Computed values

When ZrZnGaAl [Pmmm] is calculated with r²SCAN, the abs. cross section per particle volume (small sphere in water, 400–700 nm) is 9.6 μm²/μm³ and the abs. cross section per particle volume (small sphere in water, 700–1350 nm) is 7.4 μm²/μm³. We ran r²SCAN on Sr2Pd4P3 [I-4m2] and found that its abs. cross section per particle volume (small sphere in water, 400–700 nm) is 21 μm²/μm³ and its abs. cross section per particle volume (small sphere in water, 700–1350 nm) is 8.1 μm²/μm³.